DFT results

With HSE06, we obtain for a (11-20)-oriented surface of β-Si2Th (d_slab = 12.3 Å) a calculated band gap Eg of 0.00 eV. In the lab, bulk Si2Th (β, P6/mmm) shows a band gap of 0 eV (a metal, no gap).

With HSE06, we obtain for Nb_U in B4ReU (Cmmm, #65) (1/4 substitution) a near-Fermi-level density of states (DOS, window half-width ≈ 0.4 eV) of 0.337 states/eV per atom.

Calculations on InBN2 (I-42d) with PBEsol yield a G_VRH of 124.6 GPa, a VRH Young's modulus of 316.8 GPa, a C11 of 421.7 GPa, a C12 of 145.5 GPa and a C13 of 186.3 GPa.

With HSE06, we obtain for a (10-10)-oriented surface of D019 SnTi3 (P6_3/mmc, #194) (d_slab = 15.2 Å) a calculated band gap Eg of 0.00 eV.

With HSE06, we obtain for neutral Va_S in AgAlGeS4 (I-4, #82) (35-atom cell, chemical potentials of the pure elements) (remark: doubtful: it includes the strain energy of another functional's geometry) a formation energy E_f of 2.27 eV.

With HSE06, we obtain for Bi_Sn in S2Sn (I-42d, #122) (1/10 substitution) a calculated largest gap near EF of 1.370 eV, a calculated highest occupied to lowest unoccupied eigenvalue gap of 0.987 eV, a total magnetization of the cell of 1 μB and a highest spin moment of any atom of 0.152 μB. Measurements on undoped S2Sn (2H) find a band gap of 2.18 eV.

With r2SCAN+D3(BJ)-ATM, we obtain for a neutral Ca vacancy (next to 5 Ag, 6 Ca and 3 Rh) in Ca4RhAg3 (R-3m) (32-atom cell, from the pure elements) (remark: doubtful) a formation energy E_f of 1.48 eV.

With PBEsol, we obtain for As4BeCdSn2 (I-4, #82) a minimum optical phonon frequency ω_min at the Γ point (imaginary modes negative) of 57.28 1/cm.

Calculations on Fe4MnNiPt4 (P4mm, #99) with r2SCAN (remark: not the ground state) yield a near-Fermi-level density of states (DOS, window half-width ≈ 0.4 eV) of 0.609 states/eV per atom, a spin polarization P close to the Fermi level of -52.48 % and a highest spin moment of any atom of 3.886 μB.

Calculations on a (11-20)-oriented surface of Cl6GeScTl (P312, #149) (d_slab = 13.4 Å) with HSEsol yield a calculated Eg (direct) of 4.427 eV.

Calculations on Pb3S4Sn (P2_1/m, #11) with HSEsol yield a calculated Eg (direct) of 1.132 eV.

Calculations on a sheet of V2Pt3S3Se7 (Cm) (2 layers) with HSE06+D3(BJ) (remark: doubtful) yield an EA of 4.96 eV.

With PBEsol, we obtain for a (10-10)-oriented surface of AlMo4Nb2Ti (R-3m, #166) (d_slab = 3.9 Å) a near-Fermi-level density of states (DOS, window half-width ≈ 0.2 eV) of 1.146 states/eV per atom.

With r2SCAN+rVV10, we obtain for the (100) surface of NbNiGe (Pnma) (12.5 Å film) a surface energy σ of 3.02 J/m^2.

With r2SCAN+SOC, we obtain for CN4NbW4 (P3m1, #156) a near-Fermi-level density of states (DOS, window half-width ≈ 0.4 eV) of 0.380 states/eV per atom.

Calculations on a (10-11)-oriented surface of AgPt2 (P-3m1, #164) (d_slab = 13.6 Å) with rMS-RPBEl yield a near-Fermi-level density of states (DOS, window half-width ≈ 0.2 eV) of 1.032 states/eV per atom.